Relaxed structures from a DFT study of the gas-phase oxidative addition PtCl2(CO)2 + PH3 → PtH(PH2)Cl2(CO)2

They can include metastable forms and fragments. Learned potentials proposed many of the starting structures.

A free molecule (2 C, 2 Cl, 3 H, 2 O, 1 P and 1 Pt atoms, singlet), relaxed in ωB97X-D3(BJ):
11
pbc="F F F"
Pt -0.237 -0.077 -0.01
C -2.054 -1.137 -0.261
O -3.085 -1.576 -0.344
C 1.083 -1.617 -0.7
O 1.857 -2.355 -1.041
Cl -0.05 -0.834 2.177
Cl -0.405 0.802 -2.153
H -1.008 1.15 0.516
P 1.585 1.353 0.382
H 1.236 1.778 1.686
H 1.079 2.513 -0.252
